First-principles data

We ran r²SCAN+rVV10 on AgSi2P3 (Cmc2_1, no. 36) and found that its modulus of elasticity in shear is 47 GPa and its Young's modulus E is 121 GPa. When NaSr2Ir6B6 (Fddd, no. 70) is calculated with DFT (r2SCAN), the modulus of elasticity in shear is 69 GPa and the Young's modulus E is 184 GPa. We ran DFT (r2SCAN) on CdPoO3 (R-3) and found that its modulus of elasticity in shear is 33 GPa and its Young's modulus E is 87 GPa. When SrCrN2 (P2_1/c, no. 14) is calculated with DFT (r2SCAN), the modulus of elasticity in shear is 28 GPa and the Young's modulus E is 76 GPa. When Tl2Ba2O3 (R-3m) is calculated with r²SCAN+rVV10, the modulus of elasticity in shear is 19 GPa and the Young's modulus E is 49 GPa. We ran DFT (r2SCAN) on TiAg2Au (P4/nmm, no. 129) and found that its modulus of elasticity in shear is 38 GPa and its Young's modulus E is 102 GPa. We ran DFT (PBEsol) on Mn4AuB4 (Immm) and found that its modulus of elasticity in shear is 140 GPa and its Young's modulus E is 351 GPa. When Ag2Hg4Ni3F30 (R-3, no. 148) is calculated with r²SCAN+rVV10, the modulus of elasticity in shear is 10 GPa and the Young's modulus E is 28 GPa. When ordered Sc0.8In0.2N (I4/m, no. 87) is calculated with DFT (r2SCAN), the modulus of elasticity in shear is 146 GPa and the Young's modulus E is 354 GPa. When Li4Ta3W4Re3N16 (Amm2) is calculated with DFT (PBEsol), the modulus of elasticity in shear is 183 GPa and the Young's modulus E is 447 GPa. When CuNi2Se6 (Pnnm, no. 58) is calculated with DFT (r2SCAN), the modulus of elasticity in shear is 40 GPa and the Young's modulus E is 102 GPa. When AcSBr (Pnma, no. 62) is calculated with r²SCAN+rVV10, the modulus of elasticity in shear is 23 GPa and the Young's modulus E is 60 GPa.